Simulation summary

Compound	System	Functional	Remark	E(2 OH) − E(intact molecule) [eV]
one added water molecule (whole or as two hydroxyls) in amorphous InGaZnO4 (cooled at 270 K/ps)	at a site beside a void where it rests at charge 0 as two hydroxyls, with O bonded to Ga at 2.04 Å, In at 2.15 Å, In at 2.27 Å, and O bonded to Zn at 2.00 Å, In at 2.22 Å, In at 2.35 Å	HSE06	a learned potential made the glass; not checked against measurements, and a related check on crystals missed; one site in one model	-0.31
single water molecule incorporated molecularly or as two hydroxyl groups in amorphous indium gallium zinc oxide (In:Ga:Zn = 4:2:3)	at a site beside a void where it rests at charge 0 as two hydroxyls, with O bonded to Zn at 2.12 Å, In at 2.18 Å, In at 2.21 Å, and O bonded to In at 2.19 Å, In at 2.25 Å, In at 2.43 Å	r2SCAN	a learned potential made the glass; not checked against measurements, and a related check on crystals missed; one site in one model	-0.78
one added water molecule (whole or as two hydroxyls) in amorphous Ga-Zn oxide (Ga:Zn = 1:5)	at a site beside a void where it rests at charge 0 as two hydroxyls, with O bonded to Zn at 1.95 Å, Zn at 1.96 Å, and O bonded to Zn at 2.02 Å, Ga at 2.05 Å, Zn at 2.06 Å	HSE06	a learned potential made the glass; not checked against measurements, and a related check on crystals missed; one site in one model	-1.17
single water molecule incorporated molecularly or as two hydroxyl groups in amorphous indium gallium zinc oxide (In:Ga:Zn = 1:4:1)	at a site beside a void where it rests at charge 0 as two hydroxyls, with O bonded to Ga at 2.01 Å, In at 2.11 Å, and O bonded to Ga at 1.93 Å, In at 2.33 Å	DD-PBE0	a learned potential made the glass; not checked against measurements, and a related check on crystals missed; one site in one model	-0.71